Computed values

Within DFT (PBEsol), Cu2ZnSnSe4 (copper zinc tin selenide) [No. 121] (+0.8% (001) biaxial strain) is found to have an energy relative to the unstrained cell of 0.543 meV/atom and a mean in-plane stress, positive in tension of 0.531 GPa. Within DFT (PBEsol), Si3Ge3N8 [Cc] (+5.4% shear strain between [001] and [010]) is found to have an energy relative to the unstrained cell of 11.03 meV/atom and a shear stress of 5.706 GPa. hexagonal Laves phase Os2Sc (+1.5% [1-100] uniaxial strain, lateral dimensions fixed) was studied in DFT (PBE) (remark: doubtful: the k-mesh, or the interpolation on it, may be too coarse), where its energy relative to the unstrained cell equals 3.870 meV/atom and its uniaxial stress, positive in tension equals 4.642 GPa. Within PET-OMAD-S (machine-learned potential), In5P3As2 [No. 8] (+2.4% [010] uniaxial strain, lateral dimensions fixed) is found to have an energy relative to the unstrained cell of 4.886 meV/atom and a uniaxial stress, positive in tension of 2.380 GPa.